Calculated properties

* Cu2HgZn (Pmmm), (110) surface, 6.4 Å film: PW91 (remark: doubtful: it includes the strain energy of another functional's geometry) surface energy 0.77 J/m²
* ordered In<sub>0.2</sub>Al<sub>0.8</sub>Sb (R3m), (11-20) slab, 8.8 Å thick layer: PET-OMat-S (machine-learned potential) surface energy 0.48 J/m²
* NbW2 (Fmmm), (100) surface, 6.4 Å film: vdW-DF-cx (remark: doubtful: it includes the strain energy of another functional's geometry) surface energy 4.00 J/m²
* IrRhAl2 (P4/mmm), (110) surface, 4.2 Å film: optB88-vdW (remark: doubtful: it includes the strain energy of another functional's geometry) surface energy 2.14 J/m²
* ordered Sc<sub>0.5</sub>Ga<sub>0.5</sub>N (P3m1), (11-20) slab, 10.1 Å thick layer: PBE (remark: doubtful: it includes the strain energy of another functional's geometry) surface energy 1.38 J/m²
* CoCu (C2/m), (100) slab, 8.1 Å thick layer: PBEsol surface energy 2.04 J/m²
* ordered Sc<sub>0.6</sub>Al<sub>0.4</sub>N (Immm), (001) slab, 7.6 Å thick layer: SCAN (remark: doubtful: it includes the strain energy of another functional's geometry) surface energy 2.92 J/m²
* WRh<sub>3</sub> (P6<sub>3</sub>/mmc), (0001) slab, 4.3 Å thick layer: PBE surface energy 2.44 J/m²